crystal & space group & method & lattice parameter a [Å] & c-axis length [Å] & theoretical density [g/cm^3] & ⟨d$_{NN}$⟩ [Å] & shortest interatomic distance d$_{min}$ [Å] \\
\hline
PdNiSi4 & R-3m & DFT-PBEsol & 3.938 & 19.42 & 5.301 & 2.365 & 2.320 \\